Au4V in C2/m, (001) plane strained biaxially by -2.4%, remaining dimensions unchanged
functional: DFT (PBEsol)
magnetization M: 0.0 μB/atom
experiment: unstrained Au4V (I4/m): saturation moment per atom = 0.2 μB (0 K, approximate value, ordered alloy)

CaRhCoP2 in I-4m2
functional: HSE06 hybrid DFT
magnetization M: 0.3 μB/atom